| formula | symmetry | functional | result |
|---|---|---|---|
| Ni$_{4}$Cu$_{3}$Zn$_{2}$ | C2/m, #12 | r2SCAN | plasma frequency 5.17 eV; rms Fermi velocity 4.83 ×10⁵ m/s; resistivity times mean free path 10.0 ×10⁻¹⁶ Ω m²; lowest plasma frequency 4.69 eV; highest plasma frequency 5.99 eV; resistivity times mean free path along best axis 7.98 ×10⁻¹⁶ Ω m² |
| Cs$_{2}$TlCu$_{2}$Cl$_{7}$ | I4/mmm, #139 | r²SCAN+rVV10 | states at Fermi level with spin-orbit coupling 0.20 per eV per atom |